[r2SCAN meta-GGA] cubic perovskite SrFeO3 [Pm-3m]: average DOS within approximately ±0.4 eV of the Fermi level = 0.162 states/eV per atom, degree of spin polarisation around EF = 11.49 %, largest atomic spin magnetic moment = 3.309 μB; vs observed: ordered moment = 2.7 μB (perovskite, for Fe, 77 K, helical spin structure)
[optB88-vdW] ordered LaYP0.5Sb0.5Bi [P2/m]: average DOS within approximately ±0.4 eV of the Fermi level = 0.206 states/eV per atom
[r2SCAN+rVV10] ordered Ti0.8Zr0.2SSe [P3m1]: average DOS within approximately ±0.4 eV of the Fermi level = 0.264 states/eV per atom
[HISS+SOC] Ca4La3YZn4 [Cm]: average DOS within approximately ±0.4 eV of the Fermi level = 0.793 states/eV per atom, enthalpy of mixing ΔH_mix from the I4mm end members CaLaZn and CaYZn = 6.417 meV atom⁻¹
[DFT (PBEsol)] AlB2-type TiB2: average DOS within approximately ±0.4 eV of the Fermi level = 0.138 states/eV per atom, direction-averaged Drude plasma frequency = 3.587 eV, in-plane Drude plasma frequency = 3.693 eV, orientation-averaged ρλ product = 22.95 10⁻¹⁶ Ω m², resistivity–mean free path product in the basal plane = 21.08 10⁻¹⁶ Ω m², (ρλ)_c = 27.88 10⁻¹⁶ Ω m²
[HSE06 hybrid DFT] Mg3Hf3NiPd5 [Cmm2], at 16 GPa: average DOS within approximately ±0.4 eV of the Fermi level = 0.442 states/eV per atom
[optPBE-vdW] Ca4TeSIBr [P2/m]: average DOS within approximately ±0.4 eV of the Fermi level = 0.527 states/eV per atom, enthalpy of mixing ΔH_mix from the P2/m end members Ca4TeSI2 and Ca4TeSBr2 = 20.31 meV atom⁻¹
[r2SCAN+SOC] Hf3ZrTi2Au3Cu3 [Cmm2], +2.4% uniaxial strain along [001], other dimensions held: average DOS within approximately ±0.4 eV of the Fermi level = 0.512 states/eV per atom
[SOGGA11] ordered Sn0.375Si0.125Ge0.5 [P-43m]: average DOS within approximately ±0.4 eV of the Fermi level = 0.102 states/eV per atom, highest Γ-point phonon frequency of the simulation cell = 351.8 cm⁻¹, enthalpy of mixing ΔH_mix from the F-43m end members SiGe and SnGe = 27.25 meV atom⁻¹
[r2SCAN meta-GGA] BaNiO3 [Pm-3m]: average DOS within approximately ±0.4 eV of the Fermi level = 0.908 states/eV per atom, highest Γ-point phonon frequency of the simulation cell = 390.0 cm⁻¹, largest atomic spin magnetic moment = 1.064 μB
[DFT (PBEsol)] YZrP2 [C2/m]: average DOS within approximately ±0.4 eV of the Fermi level = 0.367 states/eV per atom, highest Γ-point phonon frequency of the simulation cell = 344.6 cm⁻¹
[r2SCAN meta-GGA] Ti3MoCuNi [I4/mmm], +1% biaxial strain in the (110) plane: average DOS within approximately ±0.4 eV of the Fermi level = 1.056 states/eV per atom, energy relative to the unstrained structure = 1.482 meV atom⁻¹, ⟨σ∥⟩ (tension positive) = 1.727 GPa
[DFT-LDA] Ti3NiCu8 [P-3m1]: average DOS within approximately ±0.4 eV of the Fermi level = 0.718 states/eV per atom
[DFT-LDA] CaMg [Cmmm]: average DOS within approximately ±0.4 eV of the Fermi level = 0.837 states/eV per atom
[DFT-LDA] PdAl [R-3m]: average DOS within approximately ±0.4 eV of the Fermi level = 0.317 states/eV per atom
[r2SCAN+rVV10] Ag4Cu4Bi3Sb [P-43m]: average DOS within approximately ±0.4 eV of the Fermi level = 0.356 states/eV per atom
[HSEsol] Rh3Pt6ZnCd2 [C2/m]: average DOS within approximately ±0.4 eV of the Fermi level = 0.571 states/eV per atom, enthalpy of mixing ΔH_mix from the Cmmm end members RhPt2Zn and RhPt2Cd = 6.497 meV atom⁻¹
[r2SCAN+rVV10] CaTi2Se5 [C2]: average DOS within approximately ±0.4 eV of the Fermi level = 0.177 states/eV per atom
[HSE06 hybrid DFT] CaNiRuGe2 [I-4m2]: average DOS within approximately ±0.4 eV of the Fermi level = 0.267 states/eV per atom
[DFT-LDA] PtAuAl4 [P4/mmm] (remark: doubtful): average DOS within approximately ±0.4 eV of the Fermi level = 0.384 states/eV per atom
[vdW-DF3-opt1] LaZnAl [Imm2]: average DOS within approximately ±0.4 eV of the Fermi level = 0.624 states/eV per atom
[OFR2] Ca5Mg [P4/mmm]: average DOS within approximately ±0.4 eV of the Fermi level = 1.036 states/eV per atom
[SCAN+rVV10] TiCoGe [P-6m2]: average DOS within approximately ±0.4 eV of the Fermi level = 0.586 states/eV per atom, degree of spin polarisation around EF = 11.14 %, largest atomic spin magnetic moment = 0.801 μB
[WC] Ti2CoPtNi2Zn2 [C222]: average DOS within approximately ±0.4 eV of the Fermi level = 0.538 states/eV per atom